Computed values

We ran DFT (PBEsol) on rhombohedral LaAlO3 (R-3c) (+0.8% uniaxial strain along [0001]) and found that its energy relative to the unstrained structure is 0.781 meV per atom and its tension-positive uniaxial stress is 2.888 GPa.
We ran hybrid DFT (HSE06) on FeAuF6 (R-3) (+1.6% biaxial strain in the (10-10) plane) and found that its largest local spin magnetic moment μ_spin is 4.188 μB, its energy relative to the unstrained structure is 1.459 meV per atom and its average in-plane stress (tensile positive) is 1.042 GPa.
When KAlSbH (#160) is calculated with PBEsol+D4, the bulk modulus K is 29 GPa.
When TiAg2 (#129) is calculated with DFT (LDA), the bulk modulus K is 139 GPa.
When Nb2CuAg3 (#187) is calculated with BLYP (remark: doubtful: it includes the strain energy of another functional's geometry), the mixing energy relative to NbCu2 and NbAg2 in the P6/mmm structure is 35.42 meV per atom.
When CH4 (#217) (at 1.5 GPa) is calculated with HSE06+D3, the average nearest-neighbor distance is 1.087 Å, the minimum first-shell distance around C is 1.087 Å and the longest C–X distance (X = first-shell neighbor) is 1.087 Å.
When Sr2GaTaO6 (C2/m) is calculated with DFT (PBEsol) (remark: without LO-TO splitting), the highest-frequency Γ mode without LO–TO splitting is 835 cm-1.
When Pb2AlNbO6 (#225) is calculated with DFT (r2SCAN) (remark: doubtful), the m_e* is 0.67 m_e.